First-principles data

Formula, Space group, System, Method, Remark, Result
germanium (100) surface in the 2×1 reconstruction with one hydrogen atom bonded to each dimer atom, -, "C atom (in C6H14N; bonded to 3 H and C; one of 4 alike) of the adsorbed product of the step Ge-H* + SiH3(NiPr2) → Ge-NiPr2* + SiH4, θ = 0.78 nm⁻²", r2SCAN+rVV10, the product may have lower forms, bonded C–H distance 1.09 Å; C–C bond length 1.53 Å; Δz above the uppermost heavy atom of the adsorbate-free surface 3.2 Å
"(0001)-oriented wurtzite-phase ZnO, surface-hydroxylated to 5.6 bridging OH groups/nm²", -, "surface O atom (bonded to H and Zn, and to Si of the adsorbate; donating an H bond to O; 0.6 Å above the adsorbate-free surface's top heavy atom) beside intact adsorbed SiH2I2, θ = 0.92 nm⁻²", PBEsol ΔSCF on r2SCAN+rVV10 geometries, "its lab check passed, but had no case like this; the slab has an unscreened polarization field; the slab's own field lowers the top's lines by roughly 0.2 eV against the substrate's; at best metastable, as a reacted form is lower; a bond of the surface opens", "O 1s core-level binding energy (CLBE, from the surface's pre-adsorption vacuum level, aligned to one measured peak) 534.85 eV; O 1s chemical shift referenced to the substrate's own O 1s line 1.32 eV"
dissociation of adsorbed RuF5 into adsorbed RuF4 and F on C2H5-precovered Ru(0001) (4.9 C2H5 per nm²), -, slab cell with a surface area of 1.02 nm², RPBE//rev-vdW-DF2, the layer has a lower arrangement that the search missed; the search may have missed a lower arrangement of the layer; further bonds break past the saddle, difference in gas-referenced transition-state energy between the covered and clean surfaces (covered − clean) 0.64 eV
unpassivated a-Al2O3, -, "one impact of a neutral 15 eV Ar atom, impinging along the normal 0.1 Å from the top atom (O), path 0.10 Å from O at the top and 1.49 Å from Al sunk 0.5 Å below the top, 0 K substrate", r2SCAN molecular dynamics, "not checked against measurements; one trajectory, not a mean; a learned potential made the glass", "θ_f (scattered Ar, from normal) 41 degrees; total scattering angle of reflected Ar with respect to the incident beam direction 139 degrees"
wurtzite GaN, P63mc, "P on N's site next to interstitial N, charge -1, C1 symmetry, local vibrational mode: the 3rd highest of 3 found about its light atoms, shared by the defect's P and N, in a phonon gap", r2SCAN, "its lab check passed, but had no case like this", change in harmonic vibrational frequency on ¹⁵N labelling of the ¹⁴N atom of the defect -3.7 cm-1
amorphous In-Zn oxide (In:Zn = 1:5), -, "O atom (bonded to 1 In and 3 Zn; 2.83 Å from the defect) at an O vacancy (charge 0; the missing O was bonded to 1 In and 3 Zn; nearest metals Zn at 1.7 Å, Zn at 1.7 Å, Zn at 1.7 Å, In at 2.5 Å and In at 3.4 Å)", r2SCAN, such values missed their lab check; a learned potential made the glass, oxygen-17 quadrupolar coupling C_Q 0.93 MHz; electric field gradient asymmetry parameter 0.46
Ni2Al3, P-3m1, "N trapped at a vacancy of Al, the lowest of the inequivalent Al sites, N next to 4 Al, one Ni atom moved from its own site to a site of Al", r2SCAN, -, partial charge on nitrogen from Bader analysis -2.42 e; Bader atomic volume of nitrogen 17.3 Å3
a-In–Ga–Zn–O with cation ratio In:Ga:Zn = 1:4:1, -, "O atom (bonded to 2 Ga and 1 Zn; 3.23 Å from the defect) at interstitial H (charge +1; as a hydroxyl; nearest metals Zn at 2.5 Å, Ga at 2.5 Å, Ga at 2.6 Å, Zn at 2.6 Å and Ga at 2.7 Å)", r2SCAN, "not checked against measurements; a learned potential made the glass; without the cell's charged background, about 0.2 eV higher per unit of positive charge; with the core hole its sign may differ", "O 1s binding energy shift in the initial-state approximation, relative to the O mean in the pristine film -0.20 eV; initial-state oxygen 1s core-electron binding energy minus that of the same atom without the defect 0.40 eV"
HfSiO4, I41/amd, "Cu on Hf's site, charge -2, spin 1/2, about C2v symmetry, nucleus: Si with 4 O at 1.62 to 1.64 Å, 3.51 Å from the atom with the most spin, mean of 2 alike", r2SCAN on HSE06 geometries, -, spin density integrated over the atom's Voronoi cell 0.004 electrons
a-GaZnO (Ga:Zn = 5:1), -, "O atom (neighbours Ga at 1.80 Å (which has 4 O), Ga at 1.81 Å (4 O); 3.35 Å from the defect) at an O vacancy (charge 0; the missing O was bonded to 3 Ga; nearest metals Ga at 1.5 Å, Ga at 1.7 Å, Ga at 2.4 Å, Ga at 3.1 Å and Ga at 3.4 Å)", LAK on r2SCAN geometries, such values missed their lab check; a learned potential made the glass, oxygen-17 quadrupolar coupling C_Q -4.37 MHz; electric field gradient asymmetry parameter 0.56
surface reaction CNH2* → NH2* + C* on tetragonal MoSi2(110) with a mixed molybdenum/silicon termination, -, -, harmonic transition-state theory on RPBE//rev-vdW-DF2, -, log10 of the forward rate constant in s⁻¹ at 200 °C 1.2; log10 of the forward rate constant in s⁻¹ at 300 °C 3.5; log10 of the forward rate constant in s⁻¹ at 400 °C 5.0; log10 of the reverse reaction rate per site in s⁻¹ at unit coverages and 300 °C 0.8
amorphous SiO2 with 4.1 F per nm², -, "F atom (in CF2; bonded to C; one of 2 alike) of reacted CF2 (inserted into a surface Si-O bond), coverage 0.69 per nm²", HSE06 ΔSCF on r2SCAN+rVV10 geometries, "not checked against measurements; one small patch, and a learned potential made the glass; the surface is metastable, as it has a lower form; other products may be lower", F 1s binding energy minus that of F bonded to C in gaseous CF2 -2.60 eV